When Ga₂TeS (#187) ((0001) in-plane biaxial strain of +1.5%, no out-of-plane cell relaxation) is calculated with PBE+D3(BJ) (remark: without LO-TO splitting), the highest zone-center phonon is 297 cm-1.
When a nanosheet of W₂SSe₃ (uniaxial strain of +1% in the sheet plane, transverse to the shortest primitive vector) is calculated with HSE06@PBE, the calculated smallest direct gap is 2.035 eV.
We ran GGA-PBE on Na2AgNbO4 (P-6m2) and found that its formation energy is -1.55 eV/atom.
When FeMn₃Zn₄ (#123) is calculated with PET-OMat-S (machine-learned potential), the shear modulus (Hill average) is 59.14 GPa, the Young's modulus (Hill average) is 148.4 GPa, the elastic constant C11 is 170.7 GPa, the elastic constant C12 is 38.30 GPa, the elastic constant C13 is 86.20 GPa and the elastic constant C33 is 147.3 GPa.
When In₃Ga₂P₅ (#119) is calculated with PET-MAD-S 1.6 (machine-learned potential), the volume is 23.4 Å³/atom.
When MgZnSn₂O₆ (#146) (+2% biaxial strain parallel to (112̄0)) is calculated with GGA-PBE, the electron effective mass is 0.22 m_e.
When Zr₂TiPdSi₄ (#6) (+4.5% [001] uniaxial strain, lateral dimensions fixed) is calculated with r²SCAN, the density of states within about 0.2 eV of the Fermi level is 0.389 states/eV per atom, the energy relative to the unstrained cell is 14.09 meV/atom and the uniaxial stress, positive in tension is 6.060 GPa.
When B2 HfOs is calculated with GGA-PBE, the bulk modulus is 228 GPa.